Simulation summary

crystal & system & method & remark & energy of the adsorbed products relative to the separated reactants [eV] & reaction energy to the fully separated products, referenced to the separated reactants [eV] & net reaction energy with reactants and products at infinite separation and the surface annealed [eV] & energy required to desorb the gaseous product [eV] \\
\hline
amorphous HfO2 with 6.7 OH per nm² & reaction OH* + OctSH → C8H17S* + H2O (OctSH = 1-octanethiol), 2.39 nm² cell & HSE06-D3(BJ)//r2SCAN+rVV10 & not checked against measurements; one patch of a glass that a learned potential made & -1.46 & -0.60 & -0.79 & 0.87 \\